DFT results

r²SCAN+rVV10 run on TiSi2(021) [Cmcm] on a LaBr3(10-10) substrate finished: minimum distance across the interface d_min = 2.69 Å, interface dipole (ID) = 0.295 eV
r²SCAN+rVV10 with HSE06 band edges run on P42/mnm IrO2(100) on Fm-3m Mg2Ge(110) (remark: this method failed a lab check: a barrier's change between two metals on one substrate) finished: Φ_Bn = 0.0769 eV, Φ_Bp = 0.344 eV
r²SCAN+rVV10 run on PbZrO3(001) on a MgSe(100) substrate finished: work of interfacial separation = 0.827 J m⁻², minimum distance across the interface d_min = 2.12 Å, interface dipole (ID) = -1.02 eV
r²SCAN+rVV10 run on Fm-3m Ni(100) on I4/mmm VNi3(001) finished: work of interfacial separation = 6.48 J m⁻², minimum distance across the interface d_min = 2.44 Å, junction contact potential = 0.224 eV
r²SCAN+rVV10 run on Ni2Si(100) on a MoSi2(001) substrate finished: work of interfacial separation = 4.28 J m⁻², minimum distance across the interface d_min = 2.18 Å, junction contact potential = -0.0182 eV
r²SCAN+rVV10 with HSE06 band edges run on TiC(100)–1L-Bi2Te3 interface (remark: this method failed a lab check: a barrier's change between two contacts, against spectra) finished: Φ_Bp = 1.09 eV
r²SCAN+rVV10 run on Mo(100) on a HfGeO4(001) substrate finished: minimum distance across the interface d_min = 2.02 Å, interface dipole (ID) = -1.07 eV
r²SCAN+rVV10 with HSE06 band edges run on Cs2PtCl6(110) grown on CuInSe2(110) finished: valence band offset E_v(film) − E_v(substrate) = -2.09 eV, conduction band offset E_c(film) − E_c(substrate) = 0.319 eV
r²SCAN+rVV10 run on Imma MgB7(011) on P63/mmc MoSe2(0001), fit 2 finished: work of interfacial separation = 0.685 J m⁻², minimum distance across the interface d_min = 2.18 Å, interface dipole (ID) = 0.348 eV
r²SCAN+rVV10 with HSE06 band edges run on InN(10-10) grown on TaVO5(100) finished: valence band offset E_v(film) − E_v(substrate) = 2.79 eV, conduction band offset E_c(film) − E_c(substrate) = -0.0224 eV
r²SCAN+rVV10 with HSE06 band edges run on ScNbO4(010) grown on Ta2O5(110), lattice match 2 finished: valence band offset E_v(film) − E_v(substrate) = -0.257 eV, conduction band offset E_c(film) − E_c(substrate) = 0.193 eV
r²SCAN+rVV10 with HSE06 band edges run on In2Se3-tet on GeS (remark: this method failed a lab check: barrier for holes) finished: valence band offset E_v(bottom layer) − E_v(top layer) = 0.0174 eV
r²SCAN+rVV10 run on SrZnF4(001) on a cubic ZnS(100) substrate finished: work of interfacial separation = 0.974 J m⁻², minimum distance across the interface d_min = 2.09 Å, interface dipole (ID) = -0.939 eV
r²SCAN+rVV10 with HSE06 band edges run on Fm-3m Na2O(110) on I4/mmm Bi2O2Se(103), fit 2 finished: valence band offset E_v(film) − E_v(substrate) = -1.14 eV, conduction band offset E_c(film) − E_c(substrate) = 1.51 eV
r²SCAN+rVV10 run on R3m GeTe(11-20) on P42/mmc PtS(101) finished: work of interfacial separation = 1.00 J m⁻², minimum distance across the interface d_min = 2.37 Å, interface dipole (ID) = -0.655 eV
r²SCAN+rVV10 run on Cu(111) on an Ag5SbS4(010) substrate finished: minimum distance across the interface d_min = 2.21 Å, interface dipole (ID) = -0.767 eV
r²SCAN run on RuO2 on an InP(110) substrate finished: energy per unit interface area = -2.58 J m⁻²
r²SCAN+rVV10 run on R-3m RbSmO2(10-11) on Fd-3m Si(111), fit 2 finished: minimum distance across the interface d_min = 1.69 Å
r²SCAN+rVV10 with HSE06 band edges run on Rb3AuO(110) with an In(110) overlayer (remark: this method failed a lab check: a barrier's change between two metals on one substrate) finished: Φ_Bn = 0.101 eV, Φ_Bp = 0.872 eV
r²SCAN+rVV10 run on tetragonal zirconia-type HfO2(101) covered by Ir(001) (remark: this method failed a lab check: a work of adhesion's change between two substrates) finished: work of separation (WoS) = 1.79 J m⁻², work of adhesion W_ad (at most 2γ_metal) = 1.79 J m⁻², Young's contact angle = 120 degrees
r²SCAN+rVV10 with HSE06 band edges run on Fm-3m PbTe(100) on Fm-3m NaF(100), fit 2 finished: valence band offset E_v(film) − E_v(substrate) = 4.23 eV, conduction band offset E_c(film) − E_c(substrate) = -4.23 eV
HSE06+SOC run on AlGaN (Al content 25%)/AlN heterojunction, strained to AlN (0001) (remark: this method failed a lab check: barrier for holes) finished: valence band offset E_v(first layer) − E_v(second layer) = 0.642 eV
r²SCAN run on tetragonal ZrZn2Sn [P4_2/mmc, No. 131] finished: net magnetic moment μ = 0.0 Bohr magnetons per atom
r²SCAN+rVV10 with HSE06 band edges run on SiGe(110) grown on ThOS(001) finished: valence band offset E_v(film) − E_v(substrate) = 2.01 eV, conduction band offset E_c(film) − E_c(substrate) = 1.17 eV
r²SCAN+rVV10 with HSE06 band edges run on InGaSb2(100) [zincblende (110)] with a Pt2Ge3(100) overlayer (remark: this method failed a lab check: a barrier's change between two metals on one substrate) finished: Φ_Bn = -0.0189 eV, Φ_Bp = 0.131 eV
a dielectric-dependent hybrid+SOC run on β-(Al0.125Ga0.875)2O3/β-Ga2O3 heterojunction, strained to β-(Al0.125Ga0.875)2O3 (−201) (remark: this method failed a lab check: barrier for holes) finished: valence band offset E_v(first layer) − E_v(second layer) = 0.00447 eV
r²SCAN run on orthorhombic ZrCoZn [Cmcm, No. 63] (remark: the magnetic order is undecided) finished: net magnetic moment μ = 0.0 Bohr magnetons per atom
r²SCAN+rVV10 run on Cu(111) on a K2O(111) substrate finished: minimum distance across the interface d_min = 3.09 Å, interface dipole (ID) = 2.72 eV
r²SCAN run on cubic ordered ZnTe0.125Se0.875 [F-43m, No. 216] finished: formation energy per atom = -0.8 eV/atom
r²SCAN+rVV10 with HSE06 band edges run on C2/c YNbO4(010) on P2/c LuTaO4(010) finished: valence band offset E_v(film) − E_v(substrate) = 0.124 eV, conduction band offset E_c(film) − E_c(substrate) = -0.400 eV
r²SCAN run on CaRu on amorphous Al2O3 (remark: a learned potential made the glass; this method failed a lab check: effective work function on HfO₂) finished: EWF = 3.29 eV
HSE06 with r²SCAN's spin-orbit shift run on HfSe2 on ZrSeS finished: computed bandgap of the bottom layer = 1.38 eV, computed bandgap of the top layer = 1.13 eV